First-principles data

When SnW3S6Se2 (P3m1, trigonal) is calculated with rVV10, the formation energy is -0.55 eV atom⁻¹.
When AlNa2I3 (Immm, orthorhombic) is calculated with PBEsol, the harmonic mean of the directional hole effective masses is 0.408 m_0, the Hill shear modulus is 8.24 GPa, the Young's modulus (Voigt–Reuss–Hill average) is 21.45 GPa, the polycrystalline Poisson's ratio ν (Hill average) is 0.302 and the polycrystalline longitudinal sound velocity is 2.780 km s⁻¹.
We ran HSE06 on SnCdP2 chalcopyrite (sheared by +6.75% between the [001] and [100] axes) (remark: without LO-TO splitting) and found that its top zone-centre optical mode is 355 1/cm.
When A-type Y2O3 is calculated with r2SCAN, the softest optical mode frequency at q = 0 (negative if unstable) is 140.8 1/cm.
When VNi2AgS4 (P-42m, tetragonal) (ε_[110] = -1.2%, uniaxial) is calculated with r2SCAN+rVV10, the cell volume per atom is 20.1 Å3/atom.
We ran HISS on TlZr2 (I4/mmm, tetragonal) and found that its theoretical Eg is 0.00 eV.
We ran PBEsol on Al2GaIn3N6 (P3m1, trigonal) and found that its electron effective mass m* is 0.10 m_0.
When SrLi2Na2P2 (R-3m, rhombohedral) is calculated with r2SCAN, the formation energy is -0.83 eV atom⁻¹.
When TeF6 (Im-3m, cubic) (under an applied pressure of 8 GPa) is calculated with HSE06+D3, the cell volume per atom is 14.0 Å3/atom.
When Pd2Mn (Immm, orthorhombic) is calculated with OFR2 (remark: not the ground state), the magnetization M is 1.51 μB/atom.
When AlCu2Ta (Fm-3m, cubic) is calculated with vdW-DF3-opt2, the formation energy is -0.02 eV atom⁻¹.
We ran rev-vdW-DF2 on PbSr4Se5 (I4/m, tetragonal) and found that its electron effective mass m* is 0.25 m_0.
We ran PET-MAD-S 1.6 (machine-learned potential) on NiLaO3 (Imma, orthorhombic) (sheared by +1.5% between the [010] and [001] axes) and found that its softest optical mode frequency at q = 0 (negative if unstable) is 60.82 1/cm.
When ScYCa4Te6 (C2/m, monoclinic) is calculated with HSE06, the density of states within about 0.4 eV of the Fermi energy is 0.354 states/eV per atom.
We ran r2SCAN on Al2Ga3Lu (P-3m1, trigonal) and found that its density of states within about 0.2 eV of the Fermi energy is 0.188 states/eV per atom, its ħω_p,c is 3.768 eV and its ρλ figure of merit for basal-plane transport is 19.61 10⁻¹⁶ Ω m².
When Zn2Au2Sr (Fmmm, orthorhombic) is calculated with BLYP, the cell volume per atom is 23.2 Å3/atom.
When ZnHg2CdTe4 (R3m, rhombohedral) is calculated with PET-OMAD-S (machine-learned potential), the C44 is 11.69 GPa, the polycrystalline Poisson's ratio ν (Hill average) is 0.354, the polycrystalline longitudinal sound velocity is 2.956 km s⁻¹, the vt (polycrystal) is 1.405 km s⁻¹ and the Debye temperature from elastic constants is 146.9 K.
We ran HISS on Zr2Ge (I4/mcm, tetragonal) (remark: without LO-TO splitting) and found that its top zone-centre optical mode is 263 1/cm.
When SnCdCu2S2Se2 (C2, monoclinic) is calculated with PBEsol, the cell volume per atom is 22.3 Å3/atom.
We ran PBEsol on ordered Sn0.25Si0.25Ge0.5 (P3m1, trigonal) and found that its cell volume per atom is 24.8 Å3/atom.
When hexagonal BN ((0001) plane strained biaxially by +2.4%) is calculated with MN15, the theoretical Eg is 6.90 eV. In the lab, unstrained BN (hexagonal, P63/mmc) shows a band gap of 6.4 eV (approximate).
When NiIrBa2O6 (Fm-3m, cubic) is calculated with HISS, the highest spin magnetic moment among all atomic sites is 1.806 Bohr magnetons.
We ran MACE-MPA-0 (machine-learned potential) on PbAu5 (R32, rhombohedral) and found that its Hill shear modulus is 9.07 GPa, its Young's modulus (Voigt–Reuss–Hill average) is 26.31 GPa, its C11 is 89.24 GPa, its C12 is 79.77 GPa, its C13 is 92.05 GPa and its C33 is 126.8 GPa.
We ran MACE-MPA-0 (machine-learned potential) on InCsSe2 (I-4m2, tetragonal) and found that its cell volume per atom is 34.7 Å3/atom.